Calculated properties

Sb2FeGaO6 (R3, rhombohedral) by revPBE (remark: doubtful: it includes the strain energy of another functional's geometry) → formation energy per atom -1.15 eV atom⁻¹
zinc-blende SiGe, ε_biax = +1.2% in the (110) plane by GW (G0W0@PBE) → calculated bandgap 0.95 eV; vs lab value: Si0.5Ge0.5 (alloy, amorphous): optical gap 1.43 eV (film, hydrogenated a-Si,Ge:H, about 50 at.% Ge, magnetron sputtered, Tauc plot)
ZrSn2S6, sheet, on the lattice of TiSn2S6 by LDA (VWN) → calculated minimum direct energy gap 1.230 eV
cubic diamond (C) by DFT-PBE (remark: doubtful: the result may have an error that comes from the set-up or the analysis) → electron effective mass 0.40 m_0; vs lab value: electron mass 0.386 m_e (diamond, single crystal, conductivity, time-resolved cyclotron resonance)
4H-SiC (P63mc), +2.4% biaxial strain in the (0001) plane by DFT-PBE → static dielectric constant κ 10.8; vs lab value: unstrained SiC (4H, P63mc): static permittivity 10 (300 K)
PtPdFe2 (C2/m, monoclinic) by DFT-PBEsol → density of electronic states g(E) within roughly 0.2 eV on either side of the Fermi level 0.822 states/eV per atom, average vF 3.536 10⁵ m/s, near-EF spin polarization -58.55 %, largest single-site spin moment (m_max) 2.847 μ_B
fluorite-type CoSi2 (Fm-3m, cubic) by vdW-DF → lowest zone-center optical phonon frequency (negative if imaginary) 301.9 cm⁻¹
Zn5S4Se (Cm) by DFT (r2SCAN) → formation energy per atom -0.95 eV atom⁻¹
GeSi7 (Amm2, orthorhombic), uniaxial strain ε = +1% along [001] by DFT-PBEsol → atomic volume 20.5 A^3/atom
In3AlP4 (Amm2, orthorhombic), uniaxial strain ε = +2% along [010] by DFT-PBE → hole effective mass mh* harmonically averaged over directions 0.173 m_0, E_strain 2.754 meV/atom, σ (uniaxial, tension positive) 1.772 GPa
CoAg (R-3m, rhombohedral) by DFT-PBE → formation energy per atom 0.44 eV atom⁻¹
VMoS5 (I4mm, tetragonal) by DFT-PBE → formation energy per atom -0.24 eV atom⁻¹